Simulation summary

fresnoite-type Na₂VO(P₂O₇) was studied in r2SCAN+U, where its conduction-band effective mass equals 23.00 m_e.